Calculated properties

formula & space group & method & average DOS within approximately ±0.2 eV of the Fermi level [states/eV per atom] & Hill shear modulus [GPa] & Young's modulus (Voigt–Reuss–Hill average) [GPa] & ν (Hill average) & v$_L$ (polycrystal) [km s⁻¹] & shear sound speed (polycrystalline) [km s⁻¹] \\
\hline
TaZrC2 & Pmmn & DFT (PBEsol) & 0.278 & 202.3 & 491.7 & 0.215 & 7.306 & 4.400 \\